Computed values

* Mg3Ir2CuIn3 (space group P-62m): PET-MAD-S 1.6 (machine-learned potential) bulk modulus 95 GPa
* RbLuPo2 (space group R-3m): LC-ωPBE bulk modulus 29 GPa
* Mg2Ag3PdZn2 (space group Fmmm): SG4 bulk modulus 100 GPa
* CoNi3Cu2Al6 (space group P4mm): PBEsol bulk modulus 160 GPa
* TaNb2Mo2W (space group C2/m): PET-MAD-S 1.6 (machine-learned potential) bulk modulus 162 GPa
* Ru5Rh3Pt2 (space group P3m1): PBEsol bulk modulus 314 GPa
* Sc4RhAu2Ag (space group R-3m): SevenNet-0 (machine-learned potential) bulk modulus 94 GPa
* InGaSe3 (space group Cmc21): rVV10 bulk modulus 35 GPa
* Nb3Ag (space group Fm-3m): LDA bulk modulus 192 GPa
* Sc2SbSe (space group C2/m): r2SCAN bulk modulus 76 GPa
* Co3Pd4Ni (space group P-6m2): EAM (force field) bulk modulus 175 GPa
* Pd3Tl2Se2 (space group R-3m): r2SCAN bulk modulus 54 GPa
* La6NiSn2 (space group Fm-3m): PET-OMat-S (machine-learned potential) bulk modulus 36 GPa
* Hf6PdSb (space group Pm-3): PET-OMat-S (machine-learned potential) bulk modulus 114 GPa
* Ni2Pt2Ag5 (space group Immm): SevenNet-l3i5 (machine-learned potential) bulk modulus 122 GPa
* Sr2LaTaO6 (space group C2/m): PBEsol bulk modulus 134 GPa
* TaRh6Pt5 (space group Cmmm): PBEsol bulk modulus 289 GPa
* Nb3SiN (space group Cmcm): PBEsol bulk modulus 243 GPa
* GaSO3H (space group P-1): PBEsol bulk modulus 16 GPa
* Ca5MgS6 (space group C2/m): PBEsol bulk modulus 64 GPa
* Au6CuSn12 (space group R-3): PBEsol bulk modulus 71 GPa
* Sc3FeIn3Ge2 (space group P-62m): PBEsol bulk modulus 95 GPa
* Fr5AuBr4 (space group I4/mmm): PBEsol bulk modulus 12 GPa
* TiPt2Zn2 (space group C2/m): SevenNet-l3i5 (machine-learned potential) bulk modulus 160 GPa